DFT results

## pyrochlore Lu2Ge2O7 [Fd-3m]
DFT (r2SCAN) results
electronic permittivity by r2SCAN: 4.10

## CsLa2CuSe4 [Cmcm, orthorhombic]
DFT (r2SCAN) results
net magnetic moment: 0.00 μB/atom

## VBeC [P4/nmm, tetragonal]
DFT-PBE results
net magnetic moment: 0.00 μB/atom

## Th2AsON [Cmme, orthorhombic]
DFT (r2SCAN) results
electronic permittivity by r2SCAN: 10.87

## Li4MgNiSn2 [Pmm2, orthorhombic]
DFT (r2SCAN) results
volume: 16.4 Å³/atom

## Li2BeCl4 [I-4, tetragonal]
r²SCANh results
volume: 20.7 Å³/atom

## LaYO2(C2O4) [Fmm2, orthorhombic]
hybrid DFT (HSE06) results
volume: 13.8 Å³/atom

## TiNb2B4 [Immm, orthorhombic]
DFT-PBE results
shear modulus: 216 GPa
Young's modulus: 508 GPa

## Ba2GdRuO6 [Fm-3m, cubic]
DFT (r2SCAN) results
largest atomic moment: 6.82 μB
magnetisation: 0.00 T

## TlInS2 [I-42d, tetragonal]
HSE06 with spin-orbit coupling results
calculated band gap: 2.61 eV
expt.: TlInS2 (C2/c): band gap = 2.2 eV (indirect)

## SrCrF4 [Cmc21]
r²SCAN+rVV10 results
density: 4.11 g/cm³
cohesive energy: 4.98 eV/atom
expt.: SrCrF4 (I-4c2): density = 4.07 g/cm³ (X-ray density, X-ray diffraction)

## RbUF4 [P-6, hexagonal]
DFT (r2SCAN) results
density: 6.77 g/cm³
energy above competing phases: -15 meV/atom
cohesive energy: 5.27 eV/atom

## Hf9Os4Si [P63/mmc]
DFT (r2SCAN) results
density: 14.81 g/cm³
energy above competing phases: 147 meV/atom
cohesive energy: 7.21 eV/atom
states at Fermi level: 0.92 per eV per atom

## Tl5Se2Br [I4/mcm]
HSE06+D3 results
net magnetic moment: 0.00 μB/atom

## LiMnS2 [I41/amd]
a test of r²SCAN+rVV10's magnetic order (no splitting calculated) results
mean altermagnetic splitting in HSE06: 0.000 eV

## VCl3 [R-3, rhombohedral]
DFT-PBE results
net magnetic moment: 0.50 μB/atom

## TaReB [P-62m, hexagonal]
DFT-PBE results
density: 16.55 g/cm³
energy above competing phases: 29 meV/atom
cohesive energy: 7.96 eV/atom
states at Fermi level: 0.60 per eV per atom

## CoTe2O5 [P-421m, tetragonal]
r²SCAN+U results
net magnetic moment: 0.00 μB/atom

## Sr2CrRuO6 [R-3]
r²SCAN+U+rVV10 results
density: 6.04 g/cm³
energy above competing phases: -68 meV/atom

## LuYNi2 [Pmc21, orthorhombic]
DFT (r2SCAN) results
bulk modulus: 88 GPa

## Cr2O3F [Pc, monoclinic]
r²SCAN+U results
volume: 10.0 Å³/atom

## Tl2CoBr4 [P21/m, monoclinic]
r²SCAN+rVV10 results
net magnetic moment: 0.00 μB/atom

## LuRu4B4 [P42/nmc]
DFT-PBE results
net magnetic moment: 0.00 μB/atom

## β-AgGaO2
DFT (r2SCAN) results
shear modulus: 16 GPa
Young's modulus: 45 GPa

## CaRhB [P63/mmc]
DFT (r2SCAN) results
volume: 16.6 Å³/atom

## Na3FeF6 [R-3, rhombohedral]
r²SCAN+U results
largest atomic moment: 4.10 μB
magnetisation: 0.00 T
lead of parallel spins over the best other order: -1 meV per magnetic atom

## VSiN2 [R-3m, rhombohedral], spin-paired calculation
DFT (r2SCAN) results
formation energy: -0.78 eV/atom

## RbPrO2 [R-3m, rhombohedral]
DFT (r2SCAN) results
density: 5.56 g/cm³
energy above competing phases: -106 meV/atom

## NaBC5 [Imm2]
DFT (r2SCAN) results
shear modulus: 83 GPa
Young's modulus: 204 GPa

## Th2OsSi3 [Imm2, orthorhombic]
DFT (r2SCAN) results
density: 9.87 g/cm³
energy above competing phases: 20 meV/atom
cohesive energy: 6.41 eV/atom
states at Fermi level: 0.47 per eV per atom

## YFe4N4 [I4/m, tetragonal]
DFT (r2SCAN) results
largest atomic moment: 2.96 μB
magnetisation: 0.00 T
size of the spin polarisation at Fermi level: 0.0 %
lead of parallel spins over the best other order: -212 meV per magnetic atom

## Pt8Pb [I4/mmm, tetragonal]
DFT (r2SCAN) results
density: 20.31 g/cm³
energy above competing phases: 55 meV/atom
cohesive energy: 5.38 eV/atom
states at Fermi level: 1.07 per eV per atom